Simulation summary

formula  space group  functional  result
Sn2Sb2Te5  P-3m1  HSE06+D3  calculated Eg^dir 0.18 eV; calculated electronic band gap Eg with SOC included 0.19 eV; ρ_calc 6.84 g cm⁻³; energy relative to competing phases 3 meV atom⁻¹
Sn3NaSe6  P21/m, No. 11  r2SCAN meta-GGA  shear modulus of elasticity 13 GPa; Young's modulus 32 GPa
Ta3Y7O18  P-1, No. 2  HSE06 hybrid DFT  calculated Eg 4.55 eV
ordered Cs1.75Na0.25HgGeTe4  C2, No. 5  HSEsol  ρ_calc 5.76 g cm⁻³; energy relative to competing phases 17 meV atom⁻¹